DFT results

GGA-PBEsol run on NiCuAl2 (P2/m) finished: E_form = -0.27 eV atom⁻¹
GGA-PBE run on PtNiGeSi (Pm) finished: E_form = -0.47 eV atom⁻¹
PET-OMat-S (machine-learned potential) run on MnFeNi2 (Pmmm) (remark: not the ground state; doubtful: it relaxed to a cell whose proportions differ from the given one's by over 8%) finished: E_form = -0.03 eV atom⁻¹
revPBE run on TaRuSe4 (P21/c) (remark: doubtful: it includes the strain energy of another functional's geometry) finished: E_form = -0.22 eV atom⁻¹
GGA-PBEsol run on Mn3Co2PtGe6 (Cmmm) finished: E_form = -0.20 eV atom⁻¹
r2SCAN+D3(BJ) run on Al2TeSe (P63mc) finished: E_form = -0.59 eV atom⁻¹
GGA-PBEsol run on In3AlP3Sb (Amm2) (remark: doubtful: it includes the strain energy of another functional's geometry) finished: E_form = -0.21 eV atom⁻¹
MACE-MPA-0 (machine-learned potential) run on SrPbTiSnO6 (Pmmm) finished: E_form = -2.39 eV atom⁻¹
GGA-PBEsol run on Pb2InNbO6 (lead indium niobate) (Amm2) finished: E_form = -1.82 eV atom⁻¹
LDA run on In2Sb2S3Te3 (Cm) finished: E_form = -0.28 eV atom⁻¹
GGA-PBEsol run on CsMoO3 (Pm-3m) (remark: doubtful) finished: E_form = -1.91 eV atom⁻¹
GGA-PBE run on Pb3ZrTi2O9 (P4mm) (remark: doubtful: it includes the strain energy of another functional's geometry) finished: E_form = -2.35 eV atom⁻¹
r²SCAN run on Sn2SSe (Amm2) (remark: doubtful: it includes the strain energy of another functional's geometry) finished: E_form = -0.43 eV atom⁻¹
GGA-PBEsol run on Ge2SeS (Pmc21) finished: E_form = -0.26 eV atom⁻¹
revPBE run on Zr3SiO8 (Pmm2) (remark: doubtful: it includes the strain energy of another functional's geometry) finished: E_form = -2.87 eV atom⁻¹
r2SCAN+rVV10 run on In3AlSb2As2 (R3m) (remark: doubtful: it includes the strain energy of another functional's geometry) finished: E_form = -0.26 eV atom⁻¹